At the rev-vdW-DF2 level, the reaction Al(CH3CH(CH2)CH3)2(Cp)* → Al(CH3CH(CH2)CH3)2* + (Cp)* on Al-terminated RuAl(100) (remark: this method missed its lab check; no saddle, and the path may rise further) shows an energy of the proposed path's top above the adsorbed reactant of 0.11 eV and an energy of the proposed path's top relative to the gas-phase reactant of -1.73 eV.
At the r2SCAN+rVV10 level, NEt3 adsorbed on amorphous SiO2 with 4.1 F per nm² (not dissociated, surface concentration 0.69E14 cm-2) (remark: one small patch, and a learned potential made the glass; the surface is metastable, as it has a lower form) shows a deformation energy of the surface of 0.03 eV, a deformation energy of the adsorbate of 0.05 eV, an interaction energy of the deformed adsorbate and surface of -0.70 eV and a nonlocal dispersion term of the adsorption energy of -0.51 eV.
At the ωB97X-D3(BJ) level, gaseous Si(OMe)⁺ (singlet, cation of: methoxosilicon) shows a Si-O distance of 1.533 Å.
At the PBEsol + Boltzmann transport with a constant mean free path level, PdBe5 in F-43m (r2SCAN structure) (remark: the same calculation in r2SCAN missed its lab check) shows an ordinary weak-field Hall coefficient at 295 K (negative if electron-like) of 8.44 ×10⁻¹⁰ m³/C.
At the r2SCAN+rVV10 level, AlCl3/Cu(110), clean surface (not dissociated, surface concentration 0.93E14 cm-2) shows a shortest bond from adsorbate Al to surface Cu of 2.48 Å, a shortest bond from adsorbate Cl to surface Cu of 2.35 Å and a largest change in Al-Cl bond length on adsorption of 0.238 Å.
According to RPBE + a Boltzmann size-effect model, hexagonal lithium nickel nitride (Li5Ni3N3) in P-62m, no. 189 (single-crystalline, specularity parameter p = 0, average over crystal orientations) (remark: not checked against measurements; its bulk resistivity comes from a calculation that missed its lab check) has a square-wire resistivity at 295 K (5 nm wide) of 525 μΩ cm, a square-wire resistivity at 295 K (10 nm wide) of 277 μΩ cm, a square-wire resistivity at 295 K (20 nm wide) of 153 μΩ cm and a square-wire resistivity at 295 K (50 nm wide) of 79.1 μΩ cm.
According to B2GP-PLYP-D3(BJ)//ωB97X-D3(BJ), the electron-attachment-induced cleavage of vapor-phase WH2Cl3 into neutral WHCl3 and the atomic hydrogen anion (remark: not checked against measurements; a structure keeps a stray imaginary mode) has a thermochemical threshold energy at 0 K of 1.65 eV.
According to r2SCAN meta-GGA, the point defect N(i) in cubic boron phosphide has a distance from the N atom to its nearest neighbour, B (charge -1) of 1.39 Å.
At the DFT (PBEsol) level, rhombohedral dicalcium nitride (Ca2N) in R-3m, no. 166 (r²SCAN geometry) (remark: without dispersion, so weakly bound layers or chains may lie too far apart) shows a mean Fermi velocity of 4.69 ×10⁵ m/s.
According to r2SCAN meta-GGA, an O atom (bonded to 3 Zn; to 1 In and 3 Zn without the defect; 3.11 Å from the defect) at interstitial H (charge -1; as a hydroxyl; nearest metals Zn at 2.7 Å, In at 2.7 Å, In at 2.8 Å, Zn at 2.8 Å and In at 3.0 Å) in amorphous In-Zn-O with In:Zn = 1:1 (remark: such values missed their lab check; a learned potential made the glass; it may ionize in a larger cell; metals trap two of the electrons, and in HSE06 such forms are almost never as stable as charge +1; includes a lasting rearrangement of the glass) has a quadrupole coupling C_Q of ¹⁷O of 3.37 MHz and a field-gradient asymmetry η of 0.78.
At the HSE06 (relaxed in HSE06) level, an O vacancy holding two H in amorphous In-Ga-Zn oxide (In:Ga:Zn = 2:3:1) (per-site values, averaged) (remark: a learned potential made the glass; not checked against measurements; in r2SCAN it would probably ionise first at some sites; a larger cell would probably lower r2SCAN's barrier at some sites) shows a lowest single-hop barrier (charge 0, from two H on metals to H2) of 1.43 eV.
At the binary-encounter-Bethe (BEB) theory on Hartree-Fock orbitals with an ωB97M-V threshold level, gaseous Ni(acac)2 (name: bis(acetylacetonato)nickel) (remark: not checked against measurements; its ionization threshold is unsure; Hartree-Fock's electronic state may differ from DFT's; a ground state's spin is unsure; spin-contaminated) shows an electron-impact ionization rate coefficient (Maxwellian electrons, kT = 2 eV) of 7.1e-16 m³/s, an electron-impact ionization rate coefficient (Maxwellian electrons, kT = 3 eV) of 5e-15 m³/s, an electron-impact ionization rate coefficient (Maxwellian electrons, kT = 5 eV) of 3.1e-14 m³/s and an electron-impact ionization rate coefficient (Maxwellian electrons, kT = 10 eV) of 1.7e-13 m³/s.